Formula; Space group; Case; Functional; Result
TaWC2; No. 123; +3.6% biaxial strain parallel to (100), zero out-of-plane strain; DFT (r2SCAN); "nearest-neighbor distance averaged over all atoms 2.246 Å; d_min(C–first shell) 2.246 Å; longest center-to-vertex distance in the C coordination polyhedron 2.295 Å"
Ga5Al3N8; Cm; +2.4% biaxial strain in the (001) plane, other dimensions held; DFT (PBE); "nearest-neighbor distance averaged over all atoms 1.951 Å; d_min(N–first shell) 1.920 Å; longest center-to-vertex distance in the N coordination polyhedron 2.016 Å"
molybdenum trioxide (MoO3); No. 63; +2.4% axial strain along [001] at fixed cross-section; rev-vdW-DF2; "nearest-neighbor distance averaged over all atoms 1.809 Å; d_min(Mo–first shell) 1.679 Å; longest center-to-vertex distance in the Mo coordination polyhedron 1.679 Å"
PbZr3O4F6; No. 225; +1.5% biaxial strain parallel to (001), zero out-of-plane strain; DFT (PBEsol); "nearest-neighbor distance averaged over all atoms 2.195 Å; d_min(Pb–first shell) 2.567 Å; longest center-to-vertex distance in the Pb coordination polyhedron 2.567 Å"
TiGeO4; No. 65; at the lattice parameters of SnGeO4; DFT (PBE); "nearest-neighbor distance averaged over all atoms 1.992 Å; Ti-site bond length averaged over the 6 nearest neighbours 2.022 Å"
Sn2ZrSe6; -; free-standing 2D crystal; DFT (PBEsol); "nearest-neighbor distance averaged over all atoms 2.693 Å; thickness t measured between outermost atomic centres 3.206 Å; lattice constant a 3.795 Å; b-axis length 19.77 Å; Sn-site bond length averaged over the 6 nearest neighbours 2.711 Å"
Ca3WO6; P21/c; +1.6% biaxial strain in the (001) plane, other dimensions held; DFT (PBE); "nearest-neighbor distance averaged over all atoms 2.074 Å; d_min(O–first shell) 1.945 Å; longest center-to-vertex distance in the O coordination polyhedron 1.965 Å"
titanium dichloride (TiCl2); -; free-standing 2D crystal, at the lattice parameters of TiS2; DFT (PBE); "nearest-neighbor distance averaged over all atoms 2.499 Å; thickness t measured between outermost atomic centres 3.075 Å; Cl-site bond length averaged over the 3 nearest neighbours 2.499 Å"
GaNbS2Se2; No. 10; at the lattice parameters of GaVS2Se2; PBE+D3(BJ); "nearest-neighbor distance averaged over all atoms 2.469 Å; Nb-site bond length averaged over the 6 nearest neighbours 2.478 Å"
Cs3CuO; No. 194; +1% axial strain along [1-100] at fixed cross-section; DFT (PBEsol); "nearest-neighbor distance averaged over all atoms 2.991 Å; d_min(Cu–first shell) 3.893 Å; longest center-to-vertex distance in the Cu coordination polyhedron 4.231 Å"
hexagonal praseodymium(III) oxide; -; -4.5% axial strain along [1-100] at fixed cross-section; DFT (PBE); "nearest-neighbor distance averaged over all atoms 2.319 Å; d_min(Pr–first shell) 2.263 Å; longest center-to-vertex distance in the Pr coordination polyhedron 2.641 Å"
Hf2Zr2TiN5; No. 71; -3% biaxial strain parallel to (010), zero out-of-plane strain; DFT (PBEsol); "nearest-neighbor distance averaged over all atoms 2.150 Å; d_min(Ti–first shell) 2.121 Å; longest center-to-vertex distance in the Ti coordination polyhedron 2.238 Å"